{"formula": "Ca₃PdGa₃Sn₂", "sg": "P6̄2m", "xc": "r²SCAN", "computed band gap [eV]": 0.00}